Calculated properties

Ge0.238Ti0.762O2 (P42/mnm), random alloy; HSE06; calculated band gap 3.40 eV
B0.625Al0.375N (No. 194), configurationally random alloy; HSE06 (remark: The cell didn't keep the structure that is given, since its atoms lie 0.38 Å (rms) from their sites, so its values are those of a distorted form); calculated band gap 4.41 eV
CaV0.875Sn0.125O3 (No. 62), configurationally random alloy; HSE06; calculated band gap 1.93 eV
Cu2.667Ag0.333PSe4 (Pmn21), random alloy; HSE06; calculated band gap 1.06 eV
(Al0.625Sc0.375)2O3 (No. 167), configurationally random alloy; HSE06; calculated band gap 6.32 eV
HfSe1.852O0.148 (P-3m1), random alloy; HSE06 (remark: The cell didn't keep the structure that is given, since its atoms moved up to 0.9 Å from their sites, so its values are those of a distorted form); calculated band gap 1.31 eV
orthorhombic V2O5 (No. 59); r2SCAN+rVV10; calculated band gap 2.05 eV [experiment: optical gap 2.2 eV (orthorhombic, single crystal, optical absorption edge)]
Pb0.933Zn0.067Se (No. 225), configurationally random alloy; HSE06; calculated band gap 1.00 eV